DFT results

## PbOsF7 (P-1)
HSE06 results
theoretical Eg: 3.5 eV

## Ag2BaSSnTe3 (#1)
HSE06 results
theoretical Eg: 0.8 eV

## Ba2FeS5U (#36)
r2SCAN+rVV10 results
nearest-neighbour bond length d(Fe–S): 2.24 Å
nearest-neighbour bond length d(U–S): 2.64 Å
nearest-neighbour bond length d(Ba–S): 3.09 Å

## Pd4Sb (#87)
r2SCAN results
unscreened Drude plasma frequency ħω_p: 5.86 eV
lowest principal unscreened plasma frequency: 5.72 eV
plasmonic FOM (−Re ε/Im ε) at 633 nm: 0.41
αs (opaque sample): 35 %
visible light transmission (VLT) through a 10 nm film: 30 %
width of the photon-energy range with hyperbolic dispersion: 0.00 eV

## Cl7CsK2Sn2 (#44)
r2SCAN+rVV10 shifted to the HSE06 gap results
n∞: 1.89
electronic dielectric constant: 3.58
n(589 nm): 2.01
long-wavelength birefringence: 0.170
birefringence Δn at 589 nm: 0.283
constringence: 7.7

## Y2Pd4GaGe3 (P-4m2)
r2SCAN results
real permittivity ε′ at 633 nm: -6.6
imaginary permittivity ε″ at 633 nm: 14

## AgGa12Y3 (#123)
r2SCAN results
real permittivity ε′ at 633 nm: -17
imaginary permittivity ε″ at 633 nm: 35

## Mg2IrIn (I-4m2)
r2SCAN results
absorptive part of the interband relative permittivity at 3 eV: 17
absorptive part of the interband relative permittivity at 5 eV: 7.8

## BrH2O6RbSe2Zn (#13)
r2SCAN results
band gap pressure coefficient: -13.2 meV/GPa
theoretical volumetric deformation potential of the energy gap: 0.32 eV
theoretical direct band gap deformation potential ∂Eg,dir/∂ln V: 0.16 eV
B: 23.9 GPa

## AlCoIrTa (#216)
r2SCAN results
shear modulus: 102 GPa
tensile modulus: 266 GPa
Poisson ratio (ν): 0.31
calculated density: 13.3 g cm⁻³
B: 236 GPa
universal anisotropic index: 1.0

## AgCo2Ti2 (#127)
r2SCAN results
nearest-neighbour bond length d(Ti–Co): 2.49 Å
nearest-neighbour bond length d(Co–Ag): 2.71 Å

## Hf5Sn2 (#63)
r2SCAN results
resistivity–mean free path product along the worst axis: 83.5 ×10⁻¹⁶ Ω m²

## SbTa5 (#65)
r2SCAN results
width of the photon-energy range with hyperbolic dispersion: 0.00 eV
average interband ε₂ between 800 and 2500 nm: 40

## InSeSi (#166)
r2SCAN+rVV10 results
shear modulus: 22.0 GPa
tensile modulus: 55.1 GPa
Poisson ratio (ν): 0.25
calculated density: 4.69 g cm⁻³
B: 33.6 GPa
universal anisotropic index: 1.6

## molybdenum oxide dibromide (MoOBr2) (#71)
HSE06 results
maximum absolute local magnetic moment on Mo (atomic-sphere integration): 1.01 Bohr magnetons

## AcCO (C2/m)
r2SCAN results
average Bader volume per Ac atom: 23.2 Å3
average Bader volume per C atom: 18.2 Å3
average Bader volume per O atom: 16.4 Å3